Simulation summary

* In3Ga3Al2Sb8 in Cm, Pb substituting for Ga (site 1 of 3), 1 in 9: SCAN+rVV10 calculated energy gap between occupied and unoccupied states 0.000 eV
* Sc₄C₃ in I4̄3d, cubic, Ta_Sc center, site fraction 1/16: PBEsol+SOC calculated energy gap between occupied and unoccupied states 0.000 eV
* SnTl₂Te₅ in Fmmm, orthorhombic, Bi_Te center (site 2 of 4), site fraction 1/20: HSE calculated energy gap between occupied and unoccupied states 0.000 eV
* SnMn₂ZnO₆ in R3, rhombohedral: SCAN0 calculated energy gap between occupied and unoccupied states 2.200 eV, maximum atom-resolved spin moment 4.502 μ_B
* Sn5Ge5Si6 in Cm, Sb substituting for Ge (site 2 of 5), 10% Sb: HSE calculated energy gap between occupied and unoccupied states 0.000 eV
* tritin tetroxide (Sn₃O₄) in P2₁/c, monoclinic, Ir_Sn center (6-fold site), site fraction 1/12: HSE calculated energy gap between occupied and unoccupied states 1.459 eV, net μ_spin per cell 1 μ_B, maximum atom-resolved spin moment 0.595 μ_B
* LiH₂N, Ni_Li center in a sheet, 25% Ni doping: MS2 calculated energy gap between occupied and unoccupied states 0.933 eV
* ordered HgS₀.₁₂₅Te₀.₈₇₅ in Fmm2, orthorhombic, Al_Hg center (site 2 of 4), site fraction 1/16: r2SCAN+rVV10 calculated energy gap between occupied and unoccupied states 0.000 eV
* ordered GaP₀.₆₂₅Sb₀.₃₇₅ in Pm, monoclinic, Ga_P× center (site 4 of 5), 32-site supercell: r²SCAN calculated energy gap between occupied and unoccupied states 0.000 eV
* ordered Sn₀.₅Si₀.₁₂₅Ge₀.₃₇₅ in Pm, monoclinic: HSE calculated energy gap between occupied and unoccupied states 0.071 eV
* HCoOCl in P6₃mc, hexagonal: PBEsol+U calculated energy gap between occupied and unoccupied states 0.000 eV
* Ga5As4Sb in Cm: r²SCAN (remark: doubtful) calculated energy gap between occupied and unoccupied states 0.000 eV
* In7AlAs5Sb3 in Pm, neutral In-on-As antisite (site 3 of 5), 32-atom cell: HSE (remark: doubtful: the moment doesn't fit the electron count, so bands are partly filled on this k-mesh) calculated energy gap between occupied and unoccupied states 0.000 eV, net μ_spin per cell 1.25 μ_B, maximum atom-resolved spin moment 0.193 μ_B
* chalcopyrite CdSnAs2 in I-42d, Pb substituting for Sn, 1 in 8: r²SCAN calculated energy gap between occupied and unoccupied states 0.000 eV
* SnPb₃Se₄ in Cmmm, orthorhombic, Au_Pb center (site 1 of 2), site fraction 1/12: LDA calculated energy gap between occupied and unoccupied states 0.000 eV
* ordered InP₀.₂₅As₀.₂₅Sb₀.₅ in P3m1, trigonal, Te_As center, site fraction 1/4: LDA calculated energy gap between occupied and unoccupied states 0.000 eV
* In2Al4As5Sb in P3m1, Ge substituting for Al (site 2 of 4), 1 in 16: HSE calculated energy gap between occupied and unoccupied states 0.000 eV
* Ti2Pd2GaBi in I-42d, neutral Ti-on-Pd antisite, 24-atom cell: RS-DDH calculated energy gap between occupied and unoccupied states 0.000 eV, net μ_spin per cell 4 μ_B, maximum atom-resolved spin moment 1.020 μ_B
* MnNaSi₂O₆ clinopyroxene, V_Na× center, 40-site supercell: GGA-PBEsol calculated energy gap between occupied and unoccupied states 0.000 eV
* BaV2P4O14 in P-1: HSE12s calculated energy gap between occupied and unoccupied states 4.310 eV, maximum atom-resolved spin moment 1.655 μ_B
* Ga4P2AsSb in P2221, N substituting for P (site 1 of 2), 1 in 8: HSE calculated energy gap between occupied and unoccupied states 0.373 eV
* rock-salt PbSe in Fm-3m, Pd substituting for Pb, 1 in 16: SOGGA (remark: doubtful: the moment doesn't fit the electron count, so bands are partly filled on this k-mesh) calculated energy gap between occupied and unoccupied states 0.000 eV
* GaIn₅P₂As₄ in P3m1, trigonal, V_As× center (site 2 of 4), 48-site supercell: r2SCAN+D3(BJ)-ATM calculated energy gap between occupied and unoccupied states 0.000 eV
* Cs2Ge3Te5 in C2/m, Si substituting for Ge (6-fold site), 1 in 9: mBEEF calculated energy gap between occupied and unoccupied states 0.095 eV
* ordered MoS₀.₂₅Se₀.₂₅Te₁.₅ in Cm, monoclinic, V_Te× center (site 5 of 6), 24-site supercell: rVV10 calculated energy gap between occupied and unoccupied states 0.188 eV
* titanium trisulfide (TiS₃) in P2₁/m, monoclinic, Ir_S center (site 2 of 3), site fraction 1/24: HSE06+D3(BJ) calculated energy gap between occupied and unoccupied states 0.901 eV, net μ_spin per cell 1 μ_B, maximum atom-resolved spin moment 0.831 μ_B
* 2H-tungsten diselenide, Rh_W center, 25% Rh doping: LDA calculated energy gap between occupied and unoccupied states 0.000 eV
* ordered PbSe₀.₅Te₀.₅ in P4/nmm, tetragonal, Pb_Se× center, 32-site supercell: LDA calculated energy gap between occupied and unoccupied states 0.000 eV
* In₃AsSb₂ in P4̄m2, tetragonal, Si_In center (site 3 of 4), site fraction 1/12: SCAN+rVV10 calculated energy gap between occupied and unoccupied states 0.000 eV
* MoW₂Se₂Te₄ in P6̄m2, hexagonal, V_Se× center, 36-site supercell: HISS (remark: doubtful: the moment doesn't fit the electron count, so bands are partly filled on this k-mesh) calculated energy gap between occupied and unoccupied states 0.000 eV, net μ_spin per cell 1 μ_B, maximum atom-resolved spin moment 1.045 μ_B
* ordered Mg₁.₅Cd₀.₅SnO₄ in C2/m, monoclinic, Nb_Sn center, site fraction 1/4: HISS calculated energy gap between occupied and unoccupied states 2.066 eV, net μ_spin per cell 1 μ_B
* Au₃Na₂KAs₂ in R3̄m, rhombohedral: GGA-PBEsol calculated energy gap between occupied and unoccupied states 0.000 eV